r2SCAN run on (110)-oriented cubic Ti13Ni6Pt12N6 surface (space group Pm-3m) finished: E_surf = 2.17 J/m^2
r2SCAN run on hexagonal RbNaDy2O4 (space group P63/mmc) finished: E_form = -3.02 eV per atom
r2SCAN+rVV10 run on monoclinic NbSbO5 (space group Cc) finished: net magnetization = 0.00 μ_B/atom
HSE06 run on Zr3Sn7O20 (space group P2/m) finished: atomic volume = 12.2 Å^3/atom
HSE06 run on Cu4In3Si4BS16 (space group P-4) finished: calculated electronic band gap Eg with SOC included = 3.03 eV
r2SCAN+U run on triclinic BeTi16V7O40 (space group P1) finished: ρ = 4.32 g/cm³, energy relative to competing phases = 31 meV atom⁻¹
HSE06 run on monoclinic NiMnO3 (space group C2/m) finished: largest atom-resolved magnetic moment = 2.65 μB, μ0M = 0.68 T, magnetic energy difference ΔE = E_other − EFM (lowest-energy other order) = -25 meV per magnetic atom [experiment: NiMnO3 (R-3): ordered moment = 2.2 μB (for Mn, neutron diffraction); NiMnO3 (ilmenite, R-3): saturation magnetisation = 0.126 T (298 K)]
r2SCAN+rVV10 run on hexagonal Cd(SH)Br (space group P63mc) finished: atomic volume = 21.6 Å^3/atom
r2SCAN run on monoclinic TlSr2Cr2OsO12 (space group C2/c) finished: atomic volume = 15.0 Å^3/atom
r2SCAN+rVV10 run on SrMg2Se3 (space group P-3m1) finished: shear modulus of elasticity = 36 GPa, elastic modulus = 91 GPa
r2SCAN run on rhombohedral ThMg2Ni9 (space group R-3m) finished: shear modulus of elasticity = 68 GPa, elastic modulus = 177 GPa
PET-MAD, in a cluster expansion on structures that the potential relaxed and DFT didn't run on tetragonal Cu2BeSnS4 (space group I-4), pair: Be Cu finished: order–disorder transition temperature from an MLIP-based cluster expansion = 870 K, T for full site disorder (MLIP-based CE) = 940 K, cluster-expansion antisite content at 1000 K based on a machine-learning force field = 66.7 %, ordering energy from an MLIP-based cluster expansion = 26 meV atom⁻¹